DFT results

DFT-PBEsol predicts that Li substituting for Ni in L11 NiCu (space group R-3m) (25% Li) has an a-axis lattice constant of 2.486 Å, a cell length c of 12.15 Å, an average nearest-neighbor distance at the 12-coordinate dopant site of 2.484 Å and a relative change in mean atomic volume of 0.725 %.

PET-OMAD-S (machine-learned potential) predicts that CdZnBi4S8 (space group I-4, tetragonal) has a polycrystalline shear modulus in the Voigt-Reuss-Hill approximation of 19.57 GPa, a Young's modulus (Voigt–Reuss–Hill average) of 52.07 GPa, a highest Gamma-point phonon wavenumber of the calculated cell of 302.1 cm⁻¹, a mixing energy relative to Bi2CdS4 and Bi2ZnS4 in the I-42d structure of 3.599 meV/atom, a ν (Hill average) of 0.330 and a longitudinal sound velocity v_l (polycrystalline) of 3.621 km/s.

DFT (LDA) predicts that the (010) face of HgCd5S6 (space group Cm, monoclinic) (6.3 Å thick) has an EA of 4.22 eV.

DFT (LDA) predicts that Sn3S4Se2 (space group Cm, monoclinic) has a direction-averaged hole mass m_h (harmonic mean) of 1.065 m0.

DFT (LDA) predicts that Hg substituting for Ga (next to 1 Ga and 3 Se) in InGa3Se3S (space group P3m1) (8.33% Hg) has a computed width of the largest electronic gap close to E_F of 0.407 eV and a computed E_LUMO − E_HOMO of 0.000 eV.

PET-OMat-S (machine-learned potential) gives Al2CuPt (space group P4/mmm, tetragonal) a polycrystalline shear modulus in the Voigt-Reuss-Hill approximation of 44.23 GPa, a Young's modulus (Voigt–Reuss–Hill average) of 120.9 GPa, a single-crystal elastic constant C11 of 231.5 GPa, a single-crystal elastic constant C12 of 81.87 GPa, a single-crystal elastic constant C13 of 140.4 GPa and a single-crystal elastic constant C33 of 170.8 GPa.

vdW-DF predicts that the (100) face of SnCuAg2 (space group Pmn2_1, orthorhombic) (9.2 Å thick) has a work function Φ of 4.37 eV.

hybrid DFT (HSE06) gives the (001) face of Zr3HfO8 (space group Immm, orthorhombic) (6.9 Å thick) a computed smallest direct gap of 5.298 eV.

DFT (LDA) predicts that a two-dimensional crystal of Al2SeS (space group P6_3mc, hexagonal) (3 ML) has a m_e* of 0.47 m0.

r²SCAN+rVV10 predicts that the (001) face of alpha-VSr2O4 (space group I4/mmm, tetragonal) (18.9 Å thick) has an electronic DOS in a window of about ±0.2 eV centered on the Fermi energy of 0.322 states/eV per atom, a spin polarisation near the Fermi level of 98.07 % and a largest on-site spin moment of 1.016 μ_B.

DFT (LDA) gives a neutral native In interstitial in AlInN2 (space group P3m1, trigonal) (pure-element reservoirs, 36-atom supercell) (remark: doubtful: it includes the strain energy of another functional's geometry) a formation energy of 8.22 eV.

DFT (r2SCAN) gives a Bi dopant on a Sn site in SnPt3 (space group Cmmm, orthorhombic) (biaxial ε_∥ = -1.5% on (110), doping level 1/8) an electronic DOS in a window of about ±0.4 eV centered on the Fermi energy of 0.338 states/eV per atom.